First-principles data

Na2InGaSe4 [I-4]
functional: PET-MAD-S 1.6 (machine-learned potential)
heat of formation: -1.0 eV per atom

WP2 [C2/m]
functional: DFT (PBEsol)
heat of formation: -0.5 eV per atom

Ca2S5O [C2]
functional: DFT (PBEsol)
heat of formation: -1.0 eV per atom

Cd5S3Te2 [C2]
functional: PBEsol+D3(BJ)
remark: doubtful: it includes the strain energy of another functional's geometry
heat of formation: -0.5 eV per atom

TaAu5 [Cmmm]
functional: optB88-vdW
remark: doubtful: it includes the strain energy of another functional's geometry
heat of formation: 0.1 eV per atom

Ag2CdI4 [I-42m]
functional: BEEF-vdW
heat of formation: -0.6 eV per atom

SrAl2Te4 [I422]
functional: AM05
remark: doubtful: it includes the strain energy of another functional's geometry
heat of formation: -0.8 eV per atom

CsTlAg2Br3Cl [P1]
functional: r2SCAN+SOC
heat of formation: -1.0 eV per atom

Mn4GaAl [Cmmm]
functional: r2SCAN meta-GGA
remark: doubtful: a missing or small moment may come from starting with too little spin, or none
heat of formation: 0.1 eV per atom

BaSr2Zn [P4/mmm]
functional: DFT (PBEsol)
heat of formation: -0.1 eV per atom

Cd3SbBr2Cl [Pm]
functional: DFT (PBEsol)
heat of formation: -0.6 eV per atom

ZrTi2AgN [P4/mmm]
functional: DFT (PBEsol)
heat of formation: -0.9 eV per atom

MgY3O [Pmmm]
functional: rMS-RPBEl
heat of formation: -1.1 eV per atom

ZrMoC2 [P63/mmc]
functional: DFT-LDA
remark: doubtful: it includes the strain energy of another functional's geometry
heat of formation: -0.6 eV per atom

CsNa2RhCl6 [R-3]
functional: DFT-LDA
remark: doubtful: it includes the strain energy of another functional's geometry
heat of formation: -1.5 eV per atom

YSc2AlO6 [R3]
functional: r2SCAN+D3(BJ)-ATM
heat of formation: -3.6 eV per atom

Rb2TeO4 [I4/mmm]
functional: SCAN+rVV10
heat of formation: -1.6 eV per atom

Heusler MgNi2In [Fm-3m]
functional: HSE06 hybrid DFT
remark: doubtful: it includes the strain energy of another functional's geometry
heat of formation: -0.2 eV per atom

Ba3Fe2PbO9 [P-3m1]
functional: DFT-LDA
remark: not the ground state; doubtful: it includes the strain energy of another functional's geometry
heat of formation: -2.2 eV per atom

KNaGa2Si2 [P4mm]
functional: HSE06 hybrid DFT
remark: doubtful: it includes the strain energy of another functional's geometry
heat of formation: 0.0 eV per atom

Zr3AlCN [P-3m1]
functional: r2SCAN meta-GGA
heat of formation: -1.2 eV per atom

Mg4Pd2SnGe [P-6m2]
functional: LAK
remark: doubtful: it includes the strain energy of another functional's geometry
heat of formation: -0.3 eV per atom

Sb5AsP6 [P31m]
functional: rVV10
heat of formation: 0.1 eV per atom

TaNb2Si3C6 [P3m1]
functional: rMS-RPBEl
heat of formation: 0.1 eV per atom

Ti2AgAl3 [Cmmm]
functional: HSE06 hybrid DFT
heat of formation: -0.4 eV per atom

BaSrZrPdO6 [F-43m]
functional: HSE06 hybrid DFT
heat of formation: -2.4 eV per atom

CaScGa [P4/nmm]
functional: DFT (PBEsol)
heat of formation: -0.4 eV per atom

Bi3SbO2S4 [Cm]
functional: DFT (PBEsol)
heat of formation: -0.7 eV per atom

HfRh2Ni [P4/mmm]
functional: RPA@PBEsol
remark: doubtful: it includes the strain energy of another functional's geometry
heat of formation: -0.7 eV per atom

Sn4SSeTe2 [R3m]
functional: MACE-MPA-0 (machine-learned potential)
heat of formation: -0.4 eV per atom

InGaSbAs [Cc]
functional: optB88-vdW
remark: doubtful: it includes the strain energy of another functional's geometry
heat of formation: -0.2 eV per atom

Zr3TiTa4Si4 [I4mm]
functional: DFT (PBEsol)
heat of formation: -0.7 eV per atom